Calculated properties

TaSbS<sub>5</sub> (I4mm, tetragonal); GGA-PBEsol; atomic volume 33.0 Å3/atom
trigonal ordered In0.25Ga0.25Al0.5P (P3m1), biaxial ε∥ = +1.5%, (0001) plane; GFN1-xTB (tight binding) (remark: without LO-TO splitting); highest-frequency Γ mode without LO–TO splitting 388 cm^-1
NaLiMn<sub>2</sub>Se<sub>4</sub> (Pm, monoclinic); GGA-PBEsol; net spin moment 1.00 μB/atom
Sn<sub>2</sub>GeSiO<sub>8</sub> (Cmm2, orthorhombic), under biaxial strain of +2% in the (001) plane; MACE-MPA-0 (machine-learned potential); atomic volume 10.9 Å3/atom